Calculated properties

r²SCAN gives CsHgBrI2 (space group P21/m) a lattice parameter a of 8.333 Å, a lattice parameter b of 6.916 Å, a lattice parameter c of 8.538 Å, a calculated density of 4.731 g/cm^3, a mean nearest-neighbour distance of 2.876 Å and an interaxial angle β in the conventional cell of 107.8 deg.

HSE06 gives Cs substituting for Rb in RbKC2 (space group Pnma) (1 in 8) a lattice parameter a of 7.954 Å, a lattice parameter b of 5.774 Å, a lattice parameter c of 9.023 Å, an average nearest-neighbor distance at the 6-coordinate dopant site of 3.394 Å and a change in average atomic volume of 0.972 %.

r²SCAN predicts that Sb substituting for Ge (site 1 of 4) in LaYNi2Ge4 (space group C2) (1 in 16) has a lattice parameter a of 4.249 Å, a lattice parameter b of 16.80 Å, a lattice parameter c of 4.201 Å, an average nearest-neighbor distance at the 4-coordinate dopant site of 2.491 Å and a change in average atomic volume of 1.543 %.

PBEsol gives a $\mathrm{Mg_{Ag}}$ center in SrAgVO$_4$ (space group P2$_1$/m) (1/4 substitution) a lattice parameter a of 5.617 Å, a lattice parameter b of 6.072 Å, a lattice parameter c of 6.697 Å, an average nearest-neighbor distance at the 4-coordinate dopant site of 2.029 Å and a change in average atomic volume of -1.473 %.

r2SCAN+rVV10 predicts that W2MoSe2Te4 (space group P3m1) has a lattice parameter a of 3.456 Å and a lattice parameter c of 21.52 Å.

PBEsol predicts that AgAuCuSn (space group P3m1) has a lattice parameter a of 4.178 Å, a lattice parameter c of 5.071 Å, a calculated density of 10.55 g/cm^3, a mean nearest-neighbour distance of 2.574 Å and a closest atom–atom distance of 2.514 Å.

r²SCAN gives a $\mathrm{Zr_{Hf}}$ center in K$_2$HfPoO$_6$ (space group Fm$\bar{3}$m) (1/4 substitution) a lattice parameter a of 8.216 Å, an average nearest-neighbor distance at the 6-coordinate dopant site of 2.079 Å and a change in average atomic volume of 0.280 %.

r²SCAN predicts that a $\mathrm{As_{Sn}}$ center in Cu$_2$ZnSnS$_4$ (space group I$\bar{4}$2m) (1/4 substitution) has a lattice parameter a of 5.397 Å, a lattice parameter c of 10.81 Å, an average nearest-neighbor distance at the 4-coordinate dopant site of 2.404 Å and a change in average atomic volume of -0.633 %.